In3GaAs3P in Amm2, orthorhombic was studied in MACE-MPA-0 (machine-learned potential), where its elastic Debye temperature equals 241.6 K. Ca2NdIn in Fm-3m was studied in PBE, where its volume equals 32.6 Å³ per atom. Within rSCAN, hcp Pd in P63/mmc, hexagonal (remark: doubtful) is found to have a mean Fermi velocity of 2.563 10⁵ m/s. CdCrSi in C2 was studied in PBEsol, where its energy of formation equals 0.20 eV per atom. Within HSEsol, In3GaSe3S in P3m1, trigonal is found to have a calculated smallest direct gap of 1.227 eV. cubic Laves phase SrIr2 (uniaxial [111] strain of -1.2%) was studied in PBE, where its volume equals 19.3 Å³ per atom. Within PBE, InAl2PAs2 in Imm2 (-1.2% biaxial strain in the (010) plane) is found to have a lattice constant a of 4.059 Å, a lattice constant b of 12.36 Å, a lattice constant c of 5.735 Å, a density of 4.036 g/cm³, a mean distance to the nearest neighbour of 2.435 Å and a shortest distance from P to its first shell of neighbours of 2.374 Å. ZrNb2TaSi8 in C222 (+3.6% biaxial strain in the (001) plane) was studied in PET-OMAD-S (machine-learned potential), where its volume equals 15.6 Å³ per atom. Within PBEsol, ScGa3O6 in Cm (+1.6% biaxial strain in the (001) plane) is found to have a calculated band gap of 2.72 eV. Ta2S5 in C2/m was studied in r2SCAN, where its energy of formation equals -0.82 eV per atom. Within HSE06@PBE, Ca3AsCl3 in Pm-3m, cubic is found to have a calculated smallest direct gap of 2.826 eV. Li6MgI8 in Fm-3m, cubic was studied in PET-MAD-S 1.6 (machine-learned potential), where its bulk modulus equals 19 GPa. FeAg3 in Pm-3m, cubic was studied in PBEsol (remark: not the ground state), where its density of states within about 0.2 eV of the Fermi level equals 1.630 states/eV per atom, its mean Fermi velocity equals 2.097 10⁵ m/s, its spin polarisation near the Fermi level equals -79.27 % and its largest spin moment on one atom equals 2.975 μB. Within revPBE+D3(BJ), Cd2HgSSe2 in I-4m2 (remark: doubtful: the gap is so narrow that the bands may be inverted) is found to have a mean electron mass of 0.03 electron masses. FeCo2Pd4 in R-3m, rhombohedral was studied in EAM (force field) (remark: without LO-TO splitting), where its top optical phonon equals 251 cm⁻¹. BaCaTi2O6 in R3m, rhombohedral was studied in rigid-ion Morse (force field) (remark: doubtful; without LO-TO splitting), where its top optical phonon equals 853 cm⁻¹. CuZnFeF6 in P42nm, tetragonal was studied in PBE+U, where its largest spin moment on one atom equals 3.930 μB. ordered GaSb0.5As0.5 in P3m1, trigonal was studied in PET-OMAD-S (machine-learned potential), where its energy of formation equals -0.19 eV per atom. Within PBEsol, ScAg2 in I4/mmm, tetragonal is found to have a density of states within about 0.2 eV of the Fermi level of 0.390 states/eV per atom and a mean Fermi velocity of 5.233 10⁵ m/s. Within PBE0@PBE, WMoSSe3 in P3m1, trigonal (ε_biax = +2% in the (0001) plane, all other strains zero) is found to have a calculated band gap of 1.84 eV. Within RPBE, Ta3WC4 in P2/m, monoclinic is found to have a density of states within about 0.4 eV of the Fermi level of 0.344 states/eV per atom. Pd2ZnBi in Fm-3m, cubic (at the lattice parameters of Pd2AgBi) was studied in PBEsol (remark: without LO-TO splitting), where its top optical phonon equals 117 cm⁻¹. Within PET-OMAD-S (machine-learned potential), Ag4GeSiSb4 in Amm2, orthorhombic is found to have an energy of formation of 0.27 eV per atom. Within PBEsol, cubic BaTiO3 (under 4 GPa pressure) (remark: doubtful) is found to have an elastic constant C11 of 351.5 GPa. Measurements on BaTiO3 (cubic, Pm-3m) at ambient pressure find a C11 of 214 GPa. Within LDA, ZrSnO4 in C2, monoclinic ((001)-plane biaxial strain: +0.5%) (remark: doubtful) is found to have a hole mass (harmonic mean over directions) of 4.241 m_e. LaPdCu4 in R3m, rhombohedral was studied in PBE, where its density of states within about 0.2 eV of the Fermi level equals 0.509 states/eV per atom. SnSiC2 in R3m was studied in PBE, where its energy of formation equals 0.40 eV per atom. Ni2CuZn3 in P4/mmm, tetragonal ((110)-plane biaxial strain: -1%) was studied in PBEsol, where its strain normal to the (110) plane equals 0.962 %. Within WC, Cu3CTe in Amm2, orthorhombic (at the lattice parameters of Cu3CSe) is found to have a density of states within about 0.2 eV of the Fermi level of 0.483 states/eV per atom. SnGeO4 in R-3m was studied in MACE-MPA-0 (machine-learned potential), where its energy of formation equals -1.51 eV per atom. Within PET-OMat-S (machine-learned potential), ScMg2Se3F in P-6m2, hexagonal is found to have a bulk modulus of 73 GPa. CaSrSn2O6 in Amm2, orthorhombic was studied in PBEsol (remark: doubtful), where its hole mass (harmonic mean over directions) equals 1.497 m_e.